Computed values

[PBE+D3(BJ)] HfZrSe2Te2 (P2/m), neutral Hf-on-Zr antisite, 24-atom cell, from the pure elements: energy of formation = 0.14 eV
[rev-vdW-DF2] SnGeSe2 (P21/m), sheet, 2 layers: computed energy band gap = 0.80 eV
[RPBE] Mg2Mo3O8 (P63mc), N substituting for O (next to 1 Mg and 3 Mo), 1 in 16 (remark: doubtful: the cell's symmetry or starting geometry may have kept it from a lower structure): DOS near E_F (about ±0.4 eV) = 0.205 states/eV per atom
[PBE+D3(BJ)] rhombohedral PbSiAs2 (R3m, no. 160): lattice parameter a = 3.848 Å, c-axis lattice parameter = 26.04 Å, density = 5.746 g/cm3, average nearest-neighbour interatomic distance = 2.465 Å, average spacing between adjacent layers = 8.680 Å
[GGA-PBEsol] rock salt zirconium(III) nitride, (001)-oriented surface, 13.7 Å film: average nearest-neighbour interatomic distance = 2.220 Å, extent of the slab's atomic coordinates along the surface normal = 11.48 Å, shortest nearest-neighbor distance = 2.126 Å
[GGA-PBEsol] ordered CoGa0.5Al0.5, (110)-oriented slab, about 8 Å thick, with Zn for the outermost Al: average nearest-neighbour interatomic distance = 2.422 Å, vertical distance between the top and bottom atoms = 6.432 Å, d_NN between a substituted site and the rest of the film = 2.474 Å
[SCAN] cubic Si4GeC3 (P-43m, no. 215), neutral v_Ge center, 32-atom cell (remark: doubtful): DOS near E_F (about ±0.4 eV) = 0.149 states/eV per atom
[HSE03] trigonal InBNP (P3m1, no. 156), (11-20)-oriented surface, 5.1 Å film: E_vac − E_CBM = 4.38 eV
[GGA-PBEsol] Li2VMoO4 (C2/m), (010) surface, 6.9 Å film: E_vac − E_F = 3.20 eV
[DFT-LDA] rhombohedral nickelous bromide (R-3m, no. 166), 2D sheet, 2 layers: E_vac − E_CBM = 5.54 eV
[GLLB-SC] ScAlN2 (C2/m), (100) surface, 13.1 Å film: computed lowest direct band-gap energy E_dir = 2.756 eV
[PBE+D3(BJ)] alpha-zirconium nitride iodide (Pmmn, no. 59), 2D sheet, 2 layers: m_e* = 0.28 m_e